Calculated properties

Formula	Symmetry	System	Theory	Lattice strain perpendicular to the (0001) planes [%]
indium(III) nitride	-	+2.4% biaxial strain in the (0001) plane	DFT-PBEsol	-1.980
rhombohedral NaInSe<sub>2</sub>	No. 166	+3.6% biaxial strain in the (0001) plane	DFT-PBEsol	-2.720